Computed values

ScZr2ZnN (P4/mmm, tetragonal), neutral Zr vacancy, supercell of 30 atoms by PBEsol → density of electronic states g(E) within roughly 0.4 eV on either side of the Fermi level 0.587 states/eV per atom
Ba2HfS2Se2 (I4/mmm, tetragonal) by r²SCAN+rVV10 (remark: doubtful) → orientationally averaged effective hole mass (harmonic average) 0.609 mₑ
Ag2CuAl2 (10-11) surface (R-3m, rhombohedral), thickness t = 4.9 Å by PET-OMat-S (machine-learned potential) → surface formation energy 0.89 J/m²
MgGa2Te4 (I-42m), (101) surface, 10.7 Å film by HSE06 → EA 3.94 eV
post-perovskite MgSiO3, Nb substituting for Si, site fraction 1/12 by HSE06 → theoretical widest gap in the density of states around E_F 2.617 eV, theoretical E_LUMO − E_HOMO 2.434 eV, total spin magnetic moment of the cell 1 μ_B; vs experimental value: undoped MgSiO3 (enstatite, Pbca): band gap 8.8 eV (300 K, normal-incidence specular reflectance)
MnN2Cl2 (C2/m, monoclinic) by HSE06 (remark: not the ground state) → theoretical widest gap in the density of states around E_F 4.592 eV, theoretical E_LUMO − E_HOMO 4.592 eV, largest local magnetic moment (spin contribution) 4.618 μ_B
Pt2CuZn (R-3m, rhombohedral), neutral Zn vacancy, 36-atom supercell, elemental reference states by HSE06 (remark: doubtful: it includes the strain energy of another functional's geometry) → E_form 1.05 eV
BaAu3Si (11-20) surface (R3m, rhombohedral), thickness t = 10.1 Å by HSE06 (remark: doubtful: the cells may differ in a second way, such as a distortion that only some of them made, so their differences needn't come from the stated change) → work function Φ 3.80 eV
InCu3Au4Sn4 (100) surface (C2/m, monoclinic), thickness t = 19.9 Å by r²SCAN+SOC → density of electronic states g(E) within roughly 0.2 eV on either side of the Fermi level 0.318 states/eV per atom
Sn3HgMg4S6Te2 (I4mm, tetragonal) by PET-OMat-S (machine-learned potential) → largest normal-mode wavenumber at the simulation cell's Brillouin-zone center 330.8 cm-1
PtPd3Ni4 (I4/mmm), (100) surface, 9.4 Å film by PET-OMat-S (machine-learned potential) → surface formation energy 1.84 J/m²
Sn4HgSe5 (C2/m) by PBEsol → volume 25.7 Å3/atom